rev-vdW-DF2 run on reaction HCOOH* + I* → HCOO* + HI* on the Mo(111) surface (remark: not checked against measurements) finished: ΔE_rxn (species adsorbed separately) = 1.36 eV
optB88-vdW//rev-vdW-DF2 run on Al(Me-amd)Cl* → Al(Me-amd)* + Cl* on the Al/Ni-terminated NiAl(110) surface, Me-amd: N,N'-dimethylacetamidinate (remark: this method puts whole depositions too far uphill) finished: ΔE_rxn (species adsorbed separately) = 0.66 eV
optB88-vdW//rev-vdW-DF2 run on the reaction CCCHCC* → CHCC* + C2* on Al/Rh-terminated RhAl(110) (remark: not checked against measurements) finished: ΔE_rxn (species adsorbed separately) = 0.74 eV
r²SCAN+rVV10 run on clean Si(001)-(2×1), reaction GeH4(g) → GeH3* + H* (dissociative adsorption) at facing atoms of two dimer rows (bare Si and bare Si), surface cell area 2.36 nm² (remark: not checked against measurements; a state with two lone dangling bonds may have a lower, spin-polarized form) finished: reaction energy from separated reactants to product = -2.18 eV
r²SCAN on r²SCAN+rVV10 geometries run on amorphous phase of InGaZnO4, reaction In-O + H2O → In-OH + H-O of one molecule with one In-O bond, at one 2.1 Å bond picked for a low product, with the attacked In bonded to 5 O, and the leaving O to 2 In and 2 Zn at angles of 101°, 119° and 128° to the bond (remark: the same calculation in r2SCAN+rVV10 missed its lab check on reaction energies; a learned potential made the glass; other bonds change too; the search is unsure in glasses with a metal; the molecule falls apart with no barrier; the attacked bond doesn't fully break) finished: ΔrE relative to the infinitely separated molecule and glass, negative if exoergic = -0.51 eV
rev-vdW-DF2 run on surface reaction CHCHC_ads → CHC_ads + CH_ads over Ir(111) (remark: not checked against measurements) finished: ΔE_rxn (species adsorbed separately) = 0.00 eV
r²SCAN+rVV10 run on clean Ru(0001) surface, reaction TiCl4 → TiCl3* + Cl*, 1.01 nm² surface unit cell (remark: not checked against measurements; other bonds change too) finished: reaction energy to the adsorbed products, relative to the separated reactants = -3.55 eV
r²SCAN+rVV10 run on α-cristobalite SiO2(101) with a surface Si-H density of 4.9 nm⁻², reaction Si-H* + MoOCl4 → Si-(MoOCl4·H)*, 1.63 nm² surface unit cell (remark: not checked against measurements) finished: reaction energy to the adsorbed products, relative to the separated reactants = -0.55 eV
rev-vdW-DF2 run on CF3CHO(ads) → CF3CO(ads) + H(ads) on the Rh(211) surface (remark: not checked against measurements) finished: ΔE_rxn (species adsorbed separately) = -0.33 eV
optB88-vdW//rev-vdW-DF2 run on reaction TiCpN* + H* → TiN* + CpH* on N/Ti-terminated TiN(100) (remark: this method puts whole depositions too far uphill) finished: ΔE_rxn (species adsorbed separately) = 1.77 eV
optB88-vdW//r²SCAN+rVV10 run on amorphous Al2O3 with 7.2 OH per nm², reaction [C6H5N]H* + Mo(NMe2)4 → [C6H5N]Mo(NMe2)3* + HNMe2 (Mo(NMe2)4 = tetrakis(dimethylamido)molybdenum) at a full inhibitor layer of aniline (bound by aniline + OH* → C6H6N* + H2O; 4.5 per nm²), less one molecule per cell,, 1.11 nm² cell (remark: not checked against measurements; one patch of a glass that a learned potential made; the slab has a lower form) finished: reaction energy to the adsorbed products, relative to the separated reactants = 1.08 eV
r²SCAN+rVV10//rev-vdW-DF2 run on bond scission in SiIOH* yielding SiOH* + I* on hexagonal MoSi2(10-11) terminated by Si atoms (remark: not checked against measurements; the surface itself rearranges) finished: ΔE_rxn (species adsorbed separately) = -0.61 eV
RPBE//rev-vdW-DF2 run on reaction HBr* → Br* + H* on Si-terminated C54-TiSi2(111) precovered with 8.8 Br per nm², 1.36 nm² surface supercell (remark: not checked against measurements; the surface itself rearranges; an adsorbed state may be short-lived; the layer has a lower arrangement that the search missed; the search may have missed a lower arrangement of the layer; may include a further rebuilding of the surface; the layer is metastable) finished: ΔE_rxn (species adsorbed separately) = -0.25 eV
optB88-vdW//r²SCAN+rVV10 run on clean Pt(111) surface, reaction [C2H5O]* + Ru(tmm)(CO)3 → [C2H5O]Ru(tmm)(CO)2* + CO (Ru(tmm)(CO)3 = tricarbonyl(trimethylenemethane)ruthenium) at a full inhibitor layer of ethanol (bound by EtOH → C2H5O* + ½ H2; 4.2 per nm²), 1.67 nm² surface unit cell (remark: not checked against measurements; the reference layer relaxed to a lower form) finished: reaction energy to the adsorbed products, relative to the separated reactants = 0.71 eV, ΔEr for non-interacting reactants going to non-interacting products = 0.98 eV
r²SCAN+rVV10//rev-vdW-DF2 run on Si(CH₃)(OH)* → SiCH₃* + OH* on W(110) (remark: not checked against measurements) finished: ΔE_rxn (species adsorbed separately) = -0.87 eV
rev-vdW-DF2 run on reaction Ni(CH2CCH2)(Cp)* → Ni(Cp)* + CH2CCH2* on Si-terminated NiSi2(111) (remark: this method puts whole depositions too far uphill) finished: ΔE_rxn (species adsorbed separately) = -0.63 eV
RPBE//rev-vdW-DF2 run on elementary step SiHCl2* → SiHCl* + Cl* on the Ni-terminated (100) surface of δ-Ni2Si (axes b < a < c) (remark: not checked against measurements) finished: ΔE_rxn (species adsorbed separately) = -0.05 eV
optB88-vdW//rev-vdW-DF2 run on elementary step SiI2OCH(CH2N(CH3)2)(CH3)* → dmap* + SiI2* on NiSi(111) with Ni/Si termination, dmap: 1-dimethylamino-2-propoxide (remark: not checked against measurements; the surface itself rearranges; a bond is so stretched that an adsorbate may be little more than its pieces) finished: ΔE_rxn (species adsorbed separately) = -0.39 eV
optB88-vdW//r²SCAN+rVV10 run on buckled-dimer p(2×2) phase of the clean (100) face of germanium, reaction B2H6 → B2H5* + H*, 1.28 nm² surface unit cell (remark: not checked against measurements; other bonds change too) finished: reaction energy to the adsorbed products, relative to the separated reactants = -0.93 eV
RPBE//rev-vdW-DF2 run on TaBr2* + H* → TaBr* + HBr* on Al-terminated Al3Ta(110) (remark: this method puts whole depositions too far uphill) finished: ΔE_rxn (species adsorbed separately) = 1.51 eV
r²SCAN+rVV10 run on clean Co(0001) surface, reaction [C6H5N]H* + MoO2Cl2 → [C6H5N]MoO2Cl* + HCl at a full inhibitor layer of aniline (bound by aniline → C6H6N* + ½ H2; 2.0 per nm²), 1.47 nm² surface unit cell (remark: not checked against measurements) finished: reaction energy to the adsorbed products, relative to the separated reactants = -2.38 eV
rev-vdW-DF2 run on dissociation of adsorbed CHCCH into adsorbed CHC and CH on the Si-terminated TaSi2(10-12) surface (remark: not checked against measurements; the surface itself rearranges) finished: ΔE_rxn (species adsorbed separately) = -0.22 eV
rev-vdW-DF2 on r²SCAN+rVV10 geometries run on porous OSG low-k dielectric (SiCOH) with Si:CH3 = 3:2 (represented by Si27C18O45H54), reaction Si-O + HBr → Si-Br + H-O of one molecule with one Si-O bond, one representative site, d(Si–O) = 1.61 Å, ∠Si–O–Si = 143°, attacked Si bound to 4 O, leaving O to 2 Si (remark: the same calculation in r2SCAN+rVV10 missed its lab check on reaction energies; the glass is a bond-switching model) finished: ΔrE relative to the infinitely separated molecule and glass, negative if exoergic = 0.41 eV
r²SCAN+rVV10 run on clean Ge(001)-2×1, reaction P (adatom) + Ge (top layer) → P (top layer) + Ge (adatom) (an adatom's exchange into the top layer), 2.56 nm² cell (remark: not checked against measurements) finished: energy of the products relative to the reactants = -0.13 eV